Simulation summary

According to r²SCAN+rVV10, Rb2NpPuSe4 in P2/m has a magnetization M of 1.12 μB per atom.

According to r2SCAN, Mn2Ni9As in P4/mmm has a saturation magnetic polarisation Js of 1.06 T and a degree of spin polarisation at the Fermi energy of -31 %.

At the r²SCAN+rVV10 level, Cs2LiVSe4 in Fddd shows a conduction-band effective mass of 1.90 m_e.

At the r2SCAN level, trigonal BaScIrO6 in No. 149 shows a formation energy from the elements of -2.07 eV atom⁻¹.

According to r2SCAN, LaCo2Ga9 in P6/mmm has an unscreened free-carrier plasma energy ħω_p of 2.22 eV, a minimum unscreened plasma energy over polarizations of 2.10 eV, a lowest plasmon excitation energy of 14.32 eV, an opaque-surface solar absorptance α_sol of 39 %, a VLT (10 nm film) of 14 % and a spectral extent of optical hyperbolicity of 0.00 eV.

At the r²SCAN+U level, monoclinic Mg3FeO4 in No. 11 shows a stiffness coefficient c11 of 334 GPa, a stiffness coefficient c12 of 87.0 GPa, a stiffness coefficient c13 of 81.5 GPa, a stiffness coefficient c22 of 289 GPa, a stiffness coefficient c23 of 86.3 GPa and a stiffness coefficient c33 of 349 GPa.

According to r2SCAN, tetragonal Hf2FeGa in No. 123 has a formation energy from the elements of -0.33 eV atom⁻¹.

At the r²SCAN+U level, tetragonal Ta2MoO6 in No. 136 shows a nearest-neighbour Ta–O distance of 1.98 Å and a nearest-neighbour Mo–O distance of 2.18 Å.